First-principles data

Compound & Space group & Case & Theory & Remark & Result \\
\hline
a-In–Ga–Zn–O with cation ratio In:Ga:Zn = 1:1:4 & - & Zn atom (bonded to 4 O; 3.47 Å from the defect) at an O vacancy (charge +2; the missing O was bonded to 1 In, 1 Ga and 1 Zn; nearest metals In at 2.2 Å, Zn at 2.3 Å, Ga at 2.8 Å, Zn at 3.1 Å and Zn at 3.4 Å) & r²SCAN & such values missed their lab check; a learned potential made the glass & quadrupole coupling C_Q of ⁶⁷Zn 25.2 MHz; field-gradient asymmetry η 0.47 \\
second transition state in the aqueous cleavage of the Si-N bond of Si(OH)3-NHSiH3 (a cluster model of silicon nitride) by HF with acetic acid & - & 3 further explicit waters, etchant at 1 mol/L, its parts already together, associative path; at this point: Si-N breaks & B3LYP-D4/C-PCM & - & Si-N distance (bond to the leaving group) 2.429 Å; magnitude of the imaginary frequency 137 cm-1 \\
gas-phase reaction MgCp(NEt2) → MgCp + NEt2 & - & - & PBE0-D3(BJ) & not checked against measurements & bond dissociation enthalpy at 298 K 276.2 kJ/mol; reaction entropy at 298 K and 1 bar 161 J/(mol K) \\
amorphous MoO3 with 4.1 OH per nm² (a model of molybdenum's native oxide) & - & reaction O-H* + MoO2Cl2 → O-MoO2Cl* + HCl, 1.46 nm² cell & ωB97M-V//r2SCAN+rVV10 & not checked against measurements; one patch of a glass that a learned potential made & reaction energy (from the separated reactants to the separated products) -0.05 eV \\
palladium silicide & P-62m & free-standing [0001] NW (diameter 0.56 nm), 6 atoms per unit cell, composition Pd4Si2, T = 300 K, transport along the wire axis & PBEsol on rescaled r2SCAN geometries & not checked against measurements; partly reconstructed from the ideal cut & ballistic conductance (Fermi level shifted by -0.2 eV) 3.99 G₀; ballistic conductance (Fermi level shifted by -0.1 eV) 4.02 G₀; ballistic conductance (Fermi level shifted by +0.1 eV) 4.98 G₀; ballistic conductance (Fermi level shifted by +0.2 eV) 5.10 G₀ \\
a-In–Ga–Zn–O with cation ratio In:Ga:Zn = 1:1:2 & - & O atom (bonded to 1 Ga and 2 Zn; 3.25 Å from the defect) at an O vacancy (charge 0; the missing O was bonded to 1 Ga and 2 Zn; nearest metals Ga at 1.5 Å, Zn at 1.6 Å, Zn at 2.0 Å, Zn at 3.5 Å and Zn at 3.6 Å) & r²SCAN & such values missed their lab check; a learned potential made the glass; the sign means little, as η is near 1 & quadrupole coupling C_Q of ¹⁷O 4.51 MHz; field-gradient asymmetry η 0.94 \\
substitutional Mg on the Ga site in freestanding GaS monolayer & - & - & rev-vdW-DF2 & - & most stable charge with Fermi level in mid gap -1 e \\
OH-terminated amorphous InGaZnO4 (6.9 OH nm⁻²) & - & surface O atom (bonded to H and Ga, and to Si of the adsorbate; 0.5 Å below the adsorbate-free surface's top heavy atom) beside intact adsorbed SiCl4, adsorption density 0.86 nm⁻² & HSE06 ΔSCF on r2SCAN+rVV10 geometries & its lab check passed, but had no case like this; one small patch, and a learned potential made the glass; the surface is metastable, as it has a lower form; at best metastable, as a reacted form is lower & core-level O 1s binding energy (from the vacuum level of the adsorbate-free surface, calibrated to one measured line) 538.10 eV; core-level O 1s binding-energy shift (relative to the substrate's own line) 3.56 eV \\
bare Ru(0001) & - & trimethylaluminium adsorbed, 1.01 nm² cell & rev-vdW-DF2//r2SCAN+rVV10 & this method missed its lab check on desorption & molecular adsorption energy (negative if bound) -1.81 eV \\
(2×1) phase of H-covered Si(001) & - & reaction Ge2H6(g) + H* → GeH3* + GeH4(g) (exchange with a surface group; the molecule's Ge atom gives one of its own H atoms to the leaving group, and takes the surface's) at a surface Ge atom next to Ge, 2.36 nm² simulation cell & ωB97M-V//r2SCAN+rVV10 with a CCSD(T) cluster correction & not checked against measurements & activation barrier (from the adsorbed state) 1.82 eV; transition-state energy (relative to the separated reactants) 1.34 eV; reverse barrier (from the adsorbed products) 1.94 eV; overall barrier (largest rise from any state to a later one, desorption included) 1.82 eV \\
first transition state for In-O bond cleavage by F⁻ in the In2O3 cluster model In(OH)2(H2O)-OIn(OH)2(H2O) in water & - & 3 further explicit waters, etchant at 1 mol/L, a path on which the metal first binds the new group; at this point: In-F forms & ωB97M-V/SMD//B3LYP-D4 & - & In-O Wiberg bond order (bond to the leaving group) 0.43; intrinsic atomic orbital charge on the central In 1.62 e; intrinsic atomic orbital charge on the leaving O -0.92 e; In-F Wiberg bond order (forming bond) 0.09 \\
process Ta(SiH3)F4(g) + e⁻ → Ta(SiH3)F3(g) + F⁺(g) + 2e⁻ & - & - & ωB97M-V//ωB97X-D3(BJ) & not checked against measurements & thermochemical threshold energy at 0 K 23.38 eV \\
tungsten & Im-3m & suspended (110)-oriented film, 0.22 nm in thickness,, number of atomic layers N = 1 & PBEsol + non-self-consistent spin-orbit coupling on rescaled r2SCAN geometries & - & density of states at the Fermi level 1.77 states/(eV atom) \\
β-silicon nitride & P6_3/m & nitrogen–silicon divacancy, at the N site with 3 Si neighbors (average distance 1.74 Å), spin moment 0 μB in the -1 charge state and 1 μB in the -2 charge state, with the -2 charge state in a metastable structure & DD-r2SCAN & one charge is never the lowest (negative U) & transition level above valence band (-1/-2) 2.91 eV; transition level below conduction band (-1/-2) 4.04 eV \\
the gas-phase protolysis PtCl2(CO)2 + CH3OH → Pt(CH3O)Cl(CO)2 + HCl & - & - & ωB97X-D3(BJ) & - & Pt-O distance (new bond in the first product) 1.96 Å; Pt-O Mayer bond order (new bond in the first product) 0.75; Hirshfeld charge on the Pt in the first product 0.37 e; H-Cl distance (new bond in the second product) 1.28 Å; H-Cl Mayer bond order (new bond in the second product) 0.99 \\
wurtzite AlN with Zn on 16.7% of the cation sites and Zr on 16.7% of the cation sites & - & (0001) film at +1% biaxial strain, one quasi-random Al32Zn8Zr8N48 cell, single domain & r²SCAN & not checked against measurements & piezoelectric constant e33 2.29 C/m²; piezoelectric constant e31 -0.58 C/m²; piezoelectric constant e15 -0.23 C/m²; piezoelectric constant e31,f of a clamped film -1.69 C/m² \\
tungsten carbide & P-6m2 & random distribution of Cl on the C sublattice, concentration 6% on the carbon sublattice, 2.9 per 100 sites overall & r2SCAN on PBEsol geometries & - & rough share of the projected density of states at the Fermi level (on W) 98 %; rough share of the projected density of states at the Fermi level (on C) 2 %; rough share of the projected density of states at the Fermi level (on Cl) 0.0 % \\
gas-phase ion-pair formation e⁻ + GeMe2(OMe)2 → GeMe2(OMe)⁺ + OCH3⁻ + e⁻ & - & - & PBE0-D3(BJ)//ωB97X-D3(BJ) & not checked against measurements & thermochemical threshold energy at 0 K 8.76 eV \\
amorphous Al2O3 surface with an OH density of 7.2 nm⁻² & - & reaction [C5H9O2]* + MoO2Cl2 → Cl* + [C5H9O2]MoO2Cl at a full inhibitor layer of pivalic acid (bound by tBuCOOH + OH* → C5H9O2* + H2O; 3.6 per nm²), less one molecule per cell,, 1.11 nm² surface unit cell, gas-phase pressure of 10 Pa & transition-state theory on ωB97M-V//r2SCAN+rVV10 & not checked against measurements; from a constrained structure, not a true saddle; one patch of a glass that a learned potential made; the products lie above the transition state; the slab has a lower form; with estimated vibrations & log10 of the rate constant of the reaction from the adsorbed state in s⁻¹ (400 °C) -0.9 \\
wurtzite Al0.67Sc0.33N(0001) film sandwiched between two Pt(111) electrodes under short-circuit boundary conditions & - & 8 cation planes thick, ordered alloy with zigzag chains of the rarer cation, fcc Pt strained to fit the film, abrupt single-domain model, with 1/3 N removed for each outermost cation at its top interface & TASK on r2SCAN+rVV10 geometries & not checked against measurements; such voltages were far off in lab checks, mostly with the wrong sign & built-in voltage (top electron barrier minus bottom, at zero displacement field) -1.13 V \\
surface reaction RuCl2(CO)3_ads + H_ads → RuCl(CO)3_ads + HCl_ads on Ru/Si-terminated CsCl-structure RuSi(110) & - & - & RPBE//rev-vdW-DF2 & - & activation barrier from the separately adsorbed reactants 0.90 eV \\
amorphous ternary oxide containing gallium and zinc in a mole ratio of 2 to 1 & - & Ga atom (neighbours O at 1.82, 1.84 and 1.85 Å; nearest metal Ga at 2.75 Å; 1.92 Å from the defect) with the most spin in its sphere at an O vacancy holding one H (charge 0; as H on metal; the missing O was bonded to 3 Ga; nearest metals Ga at 1.6 Å, Ga at 1.9 Å, Ga at 2.1 Å, Ga at 3.6 Å and Ga at 3.6 Å) & LAK on r2SCAN geometries & a learned potential made the glass; this form is never the stable one in HSE06 & net s spin on the atom (in its PAW sphere) 0.071 electrons; net p spin on the atom (in its PAW sphere) 0.091 electrons; net d spin on the atom (in its PAW sphere) 0.013 electrons \\
Si2ON2 & Cmc21 & interstitial Co, in the growth that favours it most, with chemical potentials relative to the elements of 0 eV for Co & r2SCAN with HSE06 band edges & a lower state may be missing; not checked against measurements & formation energy with Fermi level at valence band top (charge +1) -0.16 eV; formation energy with Fermi level at valence band top (charge 0) 4.27 eV; formation energy with Fermi level at valence band top (charge -1) 8.76 eV; formation energy with Fermi level at valence band top (charge -2) 14.05 eV; formation energy with Fermi level in mid gap 3.15 eV \\
gas-phase dissociative electron attachment e⁻ + TaCl4(NHtBu) → TaCl4⁻ + NHtBu & - & - & PBE0-D3(BJ)//ωB97X-D3(BJ) & not checked against measurements; a ground state's spin is unsure & thermochemical threshold energy at 0 K 1.61 eV \\
one He atom on free-standing monolayer 1H-MoS2 with two S vacancies, one in each face and as close as they can be & - & - & RPBE-D3(0) on r2SCAN+rVV10 geometries & r2SCAN+rVV10 missed its lab check on the few such cases measured; bonds of the sheet break open; partly strain, at r2SCAN+rVV10's lattice constant & energy relative to the free gas (at the transition state for passing through) 4.21 eV; barrier to pass through the sheet from its physisorption well 4.24 eV \\
bare Co(0001) & - & reaction CoCp2 → Co(C5H5)* + C5H5* (CoCp2 = bis(cyclopentadienyl)cobalt) at a full inhibitor layer of aniline (bound by aniline → C6H6N* + ½ H2; 2.0 per nm²), 1.47 nm² cell & rev-vdW-DF2//r2SCAN+rVV10 & not checked against measurements; a surface atom is drawn up, over an unknown barrier; from a constrained structure, not a true saddle; the true top may be higher & transition-state energy (relative to the separated reactants) 2.24 eV; shift of the transition-state energy by the inhibitor (inhibited less uninhibited surface, each at its best site) 3.10 eV \\
the gas-phase dissociation SiHMeCl⁻ → SiMeCl + H⁻ & - & - & ωB97M-V//ωB97X-D3(BJ) & not checked against measurements & dissociation energy at 0 K 3.24 eV \\
4H-silicon carbide & - & complex formed by a N atom occupying a Si lattice site and a Si vacancy defect, at the global minimum of its migration energy profile & HSE & not checked against measurements & relaxation volume (charge -2, Fermi level at the valence band top) -8.7 Å³; relaxation volume (charge -2, Fermi level at the conduction band bottom) -9.4 Å³ \\
the gas-phase dissociative electron attachment e⁻ + GaMe2(OEt) → GaMe2 + OEt⁻ & - & - & ωB97M-V//ωB97X-D3(BJ) & not checked against measurements & thermochemical threshold energy at 0 K 2.46 eV \\
Al(C2H5)3 adsorbate on RuAl(100), Al-terminated & - & - & detailed balance with unit sticking on optB88-vdW//rev-vdW-DF2 & the same calculation in rev-vdW-DF2 missed its lab check on binding energies & log10 of the desorption rate constant in s⁻¹ (200 °C) 2.0; log10 of the desorption rate constant in s⁻¹ (300 °C) 5.0; log10 of the desorption rate constant in s⁻¹ (400 °C) 7.1 \\
aqueous-phase peracetic acid oxidation of the Si-Ge bond in a SiH(GeH3)(OH)-GeH3 cluster representing SiGe & - & stepwise oxidation mechanism, 3 additional explicit waters, etchant concentration 1 mol/L & r2SCAN-D4/SMD//B3LYP-D4 & this method missed its lab check; the change with temperature is unreliable; ωB97M-V's barriers for Ge and SiGe are far above those from measured etch rates & log10 of the Eyring rate per bond in s⁻¹ (80 °C, 1 mol/L of etchant) 2.6 \\
Mo & Im-3m & free-standing 0.47 nm thick (100) film, 3 atomic layers, 300 K, current along [011] & RPBE on rescaled r2SCAN geometries & not checked against measurements & ballistic conductance per width (Fermi level shifted by -0.2 eV) 9.44 G₀/nm; ballistic conductance per width (Fermi level shifted by -0.1 eV) 8.80 G₀/nm; ballistic conductance per width (Fermi level shifted by +0.1 eV) 8.81 G₀/nm; ballistic conductance per width (Fermi level shifted by +0.2 eV) 9.36 G₀/nm \\